Calculated properties

Within r2SCAN+rVV10, perovskite BaTiO3 with 2 K on the Ba site and 2 Ta on the Ti site in 8 formula units (single SQS, relaxed to zero stress) (remark: not checked against measurements) is found to have an energy relative to 0.75 perovskite BaTiO3 + 0.25 perovskite KTaO3 of 46.4 meV per formula unit.